{"compound": "PbAs2O6", "space_group": "P-31m", "method": "DFT (PBE)", "E_form [eV atom⁻¹]": -1.3}
{"compound": "I-Cu2WS4", "space_group": "I-42m", "system": "free-standing 2D crystal, 2-layer", "method": "HSE03", "IP [eV]": 6.3}
{"compound": "BaCaTiRuO6", "space_group": "Pmmm", "method": "MACE-MPA-0 (machine-learned potential)", "E_form [eV atom⁻¹]": -2.5}
{"compound": "CdHgTe2", "space_group": "Cm", "method": "DFT (PBEsol)", "bulk elastic modulus [GPa]": 42}